Calculated properties

Formula	Case	Method	Remark	Computed band gap Eg (counting any defect levels) [eV]
polar orthorhombic (Pca21) Hf0.5Zr0.5O2 with Al on 6.25% of the cation sites and compensating vacancies on 1.56% of the O sites	clamped to the polar phase's (001) plane at +3% biaxial strain, in its own lowest orientation, one quasi-random Hf15Zr15Al2O63 cell	HSE06 on r²SCAN+rVV10 geometries	not checked against measurements	5.08